Calculated properties

With r²SCAN, we obtain for AsPaTe (P4/nmm) a cell volume per atom of 25.8 Å3/atom.

With PBEsol, we obtain for MgSe2Te2Zn3 (P3m1) a cell volume per atom of 26.3 Å3/atom.

With PBEsol, we obtain for MgZn4STe4 (I-4m2) (+4.5% uniaxial strain along [110], other dimensions held) a conduction-band effective mass of 0.10 m₀.

Calculations on HfPt2S8Ta (P2/m) with rev-vdW-DF2 yield a cell volume per atom of 20.0 Å3/atom.

With HSE06, we obtain for BaCr2O5 (Pmmn) (uniaxial strain ∥ [001]: +1.5%) a unit-cell parameter a of 3.942 angstrom, a lattice constant b of 10.18 angstrom, a c lattice constant of 5.709 angstrom, a density of 4.658 g/cm^3, an average nearest-neighbor distance of 1.850 angstrom and a shortest O nearest-neighbour distance of 1.661 angstrom.

With HSE06, we obtain for Sn4Si7C (Pm) (+2% biaxial strain in the (010) plane) a density of states within about 0.4 eV of the Fermi energy of 0.078 states/eV per atom.

With PBEsol, we obtain for CdMn3Se2Te2 (R3m) (remark: not the ground state) a heat of formation of -0.11 eV per atom.

With PBEsol, we obtain for HfMn2Ni9 (P4/mmm) a transverse wave speed c_T in a polycrystalline solid of 3.129 km s⁻¹ and a θ_D from the mean sound velocity of 462.4 K.

Calculations on HfS6Se2Zr3 (R-3m) with WC (remark: doubtful: the gap is so narrow that the bands may be crossed or inverted) yield a calculated E_gap of 0.03 eV.

Calculations on Fe5Zn (Cmmm) with MACE-MPA-0 (machine-learned potential) yield a Hill shear modulus of 69.70 GPa, a Young's modulus (Voigt–Reuss–Hill average) of 184.3 GPa, a Poisson's ratio (Voigt–Reuss–Hill average) of 0.322, a longitudinal sound velocity v_l (polycrystalline) of 5.812 km s⁻¹, a transverse wave speed c_T in a polycrystalline solid of 2.978 km s⁻¹ and a θ_D from the mean sound velocity of 432.2 K.

With PET-OMat-S (machine-learned potential), we obtain for La3Ru2Si3 (C2/m) a Hill shear modulus of 29.02 GPa, a Young's modulus (Voigt–Reuss–Hill average) of 75.62 GPa, a Poisson's ratio (Voigt–Reuss–Hill average) of 0.303, a longitudinal sound velocity v_l (polycrystalline) of 4.039 km s⁻¹, a transverse wave speed c_T in a polycrystalline solid of 2.147 km s⁻¹ and a θ_D from the mean sound velocity of 250.5 K.

With rSCAN, we obtain for AlGaIn6N8 (P3m1) an orientationally averaged effective hole mass (harmonic average) of 0.256 m₀.